Simulation summary

Q: What does rev-vdW-DF2 give for adsorbed PF3 on Mo(110) with preadsorbed I at 3.4 atoms/nm² (1.75 nm² cell)?
A: The nearest surface Mo distance from adsorbate P is 2.34 Å and the max. F-P bond length (adsorbate) is 1.61 Å.